Compound & System & Theory & Remark & log10 of the upper-bound first-order rate constant (s⁻¹) in the high-pressure limit at 200 °C & log10 of the upper-bound first-order rate constant (s⁻¹) in the high-pressure limit at 300 °C & log10 of the upper-bound first-order rate constant (s⁻¹) in the high-pressure limit at 400 °C \\
\hline
gas-phase reaction Si(iBu)(NMe2)3 → Si(NMe2)3 + iBu & - & a collision-limit estimate on PBE0-D3(BJ) & not checked against measurements & -17.3 & -10.5 & -5.7 \\
gas-phase reaction CuBr → Cu + Br & - & a collision-limit estimate on PBE0-D3(BJ) & not checked against measurements & -19.9 & -13.9 & -9.7 \\
gas-phase reaction W(NtBu)2H2 → W(NtBu)2H + H & - & a collision-limit estimate on PBE0-D3(BJ) & not checked against measurements & -19.3 & -13.0 & -8.5 \\
the gas-phase reaction WCl5(py) → WCl5 + pyridine & py: pyridine & a collision-limit estimate on r2SCAN-D4//PBE0-D3(BJ) & not checked against measurements; spin-orbit coupling is treated only roughly & 5.7 & 7.9 & 9.5 \\